DFT results

* SnSi<sub>2</sub>O<sub>6</sub> [C2, monoclinic], -0.8% biaxial strain in the (001) plane: DFT-PBEsol mean atomic volume 13.9 Å^3/atom
* InLuN<sub>2</sub> [P3m1, trigonal]: DFT (LDA) lowest q = 0 optical phonon frequency ν<sub>opt</sub> (minus sign if imaginary) 92.63 cm⁻¹
* In3Ag5Se4 [Cm]: AM05 (remark: doubtful: it includes the strain energy of another functional's geometry) E<sub>form</sub> -0.06 eV/atom
* AlLaLi<sub>2</sub> [Fm-3m, cubic]: DFT-PBE (remark: without LO-TO splitting) highest phonon wavenumber at q = 0 (without LO–TO splitting) 323 cm⁻¹
* Ca2HfPtO6 [C2/m]: PET-OMat-S (machine-learned potential) modulus of rigidity (Hill average) 66.32 GPa, Young's modulus (Voigt–Reuss–Hill average) 171.8 GPa, VRH Poisson's ratio 0.296, v<sub>L</sub> (polycrystal) 5.542 km s⁻¹, aggregate shear-wave velocity V<sub>S</sub> 2.986 km s⁻¹, elastic-constant Debye temperature T<sub>D</sub> 430.2 K
* CsPbBr3 [Amm2], +1.2% uniaxial strain along [010]: DFT-PBEsol m<sub>e</sub>* 0.22 mₑ
* BiSbTe<sub>3</sub>, two-dimensional structure, -1% biaxial strain in its plane: DFT-PBEsol hole effective mass m<sub>h</sub>* harmonically averaged over directions 0.269 mₑ, E<sub>strained</sub> − E<sub>unstrained</sub> 1.522 meV/atom, mean in-plane 2D stress (positive = tensile) -0.764 N/m
* Na3BaLuSe4 [P-43m], +1.5% uniaxial strain along [001]: AM05 hole effective mass m<sub>h</sub>* harmonically averaged over directions 1.156 mₑ